formula	symmetry	system	method	formation energy per atom [eV/atom]	experiment
3C-SiC	F-43m	-	RPA@r2SCAN	-0.35	formation enthalpy = -65.3 kJ/mol (β, cubic, 298 K)
InAlBSb3	Cm	Cm ordering, 57% unlike pairs	DFT-LDA	0.15	-